Computed values

RPBE//rev-vdW-DF2 predicts that SiHCl3 on Co/Si-terminated CoSi(100) with preadsorbed Cp (1.9 nm⁻²) (slab cell with a surface area of 1.56 nm²) (remark: the same calculation in rev-vdW-DF2 missed its lab check on clean surfaces; a pose with a barely broken bond is lower; an adsorbed state may be short-lived; it may split as it lands; the clean surface's cell may differ in width; it binds differently on the clean surface) has a ΔΔE_ads vs. clean surface (positive = weaker binding) of 0.24 eV. r2SCAN+rVV10//rev-vdW-DF2 predicts that Ni(dmap)2 adsorbed on Ni/Si-terminated NiSi(111) precovered with 3.9 CH3 per nm² (1.54 nm² cell, dmap: 1-dimethylamino-2-propoxide) (remark: the same calculation in rev-vdW-DF2 missed its lab check on clean surfaces; a bond is so stretched that an adsorbate may be little more than its pieces; an adsorbed state may be short-lived) has a ΔΔE_ads vs. clean surface (positive = weaker binding) of 2.21 eV. rev-vdW-DF2 predicts that Rh(MeCp)(chd) adsorbed on Rh(211) precovered with 7.3 CO per nm² (1.78 nm² cell, chd: 1,3-cyclohexadiene) (remark: this method missed its lab check on clean surfaces; an adsorbate's ring lies on the surface, and has nearly left its metal) has a ΔΔE_ads vs. clean surface (positive = weaker binding) of 0.76 eV. optB88-vdW//rev-vdW-DF2 predicts that Zn(C2H5)2 on Br-precovered Mo(110) (5.3 Br/nm²) (slab cell with a surface area of 1.12 nm²) (remark: the same calculation in rev-vdW-DF2 missed its lab check on clean surfaces; the layer rearranges into a higher form than its reference, and a lower one may exist; an adsorbed state may be short-lived; it may split as it lands) has a ΔΔE_ads vs. clean surface (positive = weaker binding) of 0.50 eV. optB88-vdW//rev-vdW-DF2 gives HI adsorbed on Ru(0001) with a precoverage of 2.9 CH2CHCH2 nm⁻² (slab cell with a surface area of 1.02 nm²) (remark: the same calculation in rev-vdW-DF2 missed its lab check on clean surfaces; an adsorbed state may be short-lived) a ΔΔE_ads vs. clean surface (positive = weaker binding) of 0.07 eV. optB88-vdW//rev-vdW-DF2 gives Al(C2H5)3 on Al/Ni-terminated NiAl(110) with 0.6 iPr-amd nm⁻² preadsorbed (1.64 nm² cell, iPr-amd: N,N'-diisopropylacetamidinate) (remark: the same calculation in rev-vdW-DF2 missed its lab check on clean surfaces; the clean surface's cell may differ in width) a ΔΔE_ads vs. clean surface (positive = weaker binding) of -0.18 eV. rev-vdW-DF2 predicts that AlCl3F adsorbed on Al-terminated Al3Ta(110) precovered with 8.6 F per nm² (1.4 nm² cell) (remark: this method missed its lab check on clean surfaces; the surface itself rearranges; an adsorbed state may be short-lived; it binds differently on the clean surface) has a ΔΔE_ads vs. clean surface (positive = weaker binding) of 0.60 eV. RPBE//rev-vdW-DF2 predicts that AlI3/θ-CuAl2(001) (Al termination, I precoverage 6.8 nm⁻²) (slab cell with a surface area of 1.46 nm²) (remark: the same calculation in rev-vdW-DF2 missed its lab check on clean surfaces; the surface itself rearranges; an adsorbed state may be short-lived; it binds differently on the clean surface) has a ΔΔE_ads vs. clean surface (positive = weaker binding) of 1.58 eV.